HISS predicts that the O_N defect near the Al2SiO5-on-GaN(0001) interface (4.1 Å from the Al2SiO5/Ga-face GaN(0001) interface (interface 1), on the GaN side) (remark: one site in one model; shallow levels aren't counted) has a stable charge across the gap of GaN of 1 e.
TASK gives the O_N defect near the Al2O3-on-GaN(0001) interface (6.1 Å inside GaN from its N-polar (000-1) interface with Al2O3 (interface 2), bonded to 4 Ga) (remark: one site in one model; shallow levels aren't counted) a stable charge across the gap of GaN of 1 e.
hybrid DFT (HSE06) gives an O-vacancy–2F complex near the interface of a HfO2 overlayer on GaN(0001) (GaN(0001)/a-HfO2, Ga face, interface 1, distance 0.8 Å into a-HfO2) (remark: one site in one model; shallow levels aren't counted; includes a wider rearrangement of the stack) a stable charge across the gap of GaN of 0.00 e.